HSE06 on r2SCAN geometries run on non-crystalline Ga-Zn oxide of metal composition Ga:Zn = 1:5, Zn atom (bonded to 4 O; 3.80 Å from the defect) at an O vacancy holding one H (charge +1; as H on metal; the missing O was bonded to 2 Ga and 1 Zn; nearest metals Ga at 1.9 Å, Ga at 2.0 Å, Zn at 2.6 Å, Zn at 3.0 Å and Zn at 3.4 Å) (remark: such values missed their lab check; a learned potential made the glass) finished: quadrupole coupling C_Q of ⁶⁷Zn = -8.2 MHz